First-principles data

Formula  Symmetry  System  experiment  Method  Result
C15 ScAl2  Fd-3m, #227  -  formation enthalpy = -141.6 kJ/mol (reaction calorimetry)  r²SCAN  formation energy -0.53 eV per atom
Bi10Mo3O24  C2, #5  point defect Ta_Bi  -  the study of a defect in HSE06 (with r2SCAN's lattice and size correction)  defect's donor level by HSE06, below the conduction-band bottom 0.99 eV; defect's deepest level by HSE06, from the nearer band edge 0.99 eV
ErFeRu  Imma, #74  -  -  r²SCAN  formation energy -0.29 eV per atom
InGa26N27  Fm-3m, #225  -  -  r2SCANh  magnetic moment 0.00 μB per atom
Rb2Ba6Sb5HO (001)  I4/mcm, #140  -  -  r²SCAN  surface energy 0.37 J/m²
ordered CdGeAs0.5P1.5  C2, #5  point defect Ti_Ge  -  r2SCAN, against HSE06's band edges  defect's acceptor level, above the valence-band top 1.13 eV; defect's deepest level, from the nearer band edge 0.22 eV
Zr3AlO  Cmcm, #63  -  -  r²SCAN  formation energy -1.42 eV per atom
PbAc4Te3  I4/mmm, #139  -  -  r2SCAN+rVV10  computed band gap 0.00 eV
Co4GaGe3 (21-31)  R3, #146  -  -  RPBE  surface energy 1.24 J/m²
Sc4Ru3Ga  R-3m, #166  -  -  r²SCAN  shear modulus 51 GPa; Young's modulus 137 GPa
Ta5Si3N  P63/mcm  (11-22) surface  -  r²SCAN  adsorption energy of whole H2O in r2SCAN -0.99 eV
ordered Mg0.5Cd0.5Te  P-4m2, #115  point defect Au_Mg  -  the study of a defect (r2SCAN+rVV10, against HSE06's band edges, with one trapped carrier's self-interaction removed)  defect's formation energy in mid-gap, under the growth that favours it 0.72 eV
ordered Sr0.75Ca0.25HfO3  Pm, #6  point defect V_O^0  -  r²SCAN  change of the net moment by a vacancy 0.00 μB
Ba2YAlTe5  Cmc21, #36  -  -  derived from a search for surface states (r2SCAN+rVV10)  share of the crystal's semilocal gap that the face keeps 51 %
Ru5Rh7  Cmmm  -  -  r²SCAN  magnetic moment 0.00 μB per atom
Ba3SnO5  Amm2, #38  -  -  the study of doping limits (r2SCAN, against HSE06's band edges)  p-type doping limit above the valence-band top 0.63 eV
MnGe2Se4  C2/m, #12  -  -  r2SCAN+rVV10  largest atomic moment 4.42 μB; magnetisation 0.00 T; lead of parallel spins over the best other order -8 meV per magnetic atom
MnGe2S4  R-3m, #166  -  -  r2SCAN+rVV10  largest atomic moment 3.80 μB; magnetisation 0.00 T; size of the spin polarisation at Fermi level 0.00 %; lead of parallel spins over the best other order -69 meV per magnetic atom
Pt3Sn2  P63/mmc, #194  -  -  r²SCAN  shear modulus 31 GPa; Young's modulus 87 GPa
hafnium oxysulfide (HfOS)  P213, #198  -  -  HSE06  computed band gap 4.00 eV
Ta4CoBe (112)  P4/mcc, #124  spin-paired calculation  -  r²SCAN  work function 4.22 eV
MnFe3Al4 (001)  P4/mmm, #123  -  -  r²SCAN  surface energy 2.23 J/m²
NiCoO3  P-1  neutral O vacancy, O-rich  -  r2SCAN+U  formation energy 2.15 eV
Y5HfN6  C2/m, #12  -  -  r²SCAN  density 6.99 g/cm³; energy above competing phases -6 meV/atom; cohesive energy 6.62 eV/atom; states at Fermi level 0.12 per eV per atom